compound, symmetry, theory, remark, volume [Å³ per atom]
Mn8Co, "I4/mmm, #139", PET-OMat-S (machine-learned potential), not the ground state, 11
BaSrTaNbO6, "F-43m, #216", SevenNet-l3i5 (machine-learned potential), -, 14
Ta3NbGa2, Amm2, r2SCAN meta-GGA, -, 17
TiTaO4, P21/c, r2SCAN meta-GGA, -, 11
RuNiAl2, "P4/mmm, #123", r2SCAN meta-GGA, -, 12
BaCuSi, "P-6m2, #187", DFT (PBEsol), -, 24
ZnGeSbAs, I212121, r2SCAN meta-GGA, -, 25
Nb2CSe2, "C2/m, #12", rVV10, -, 18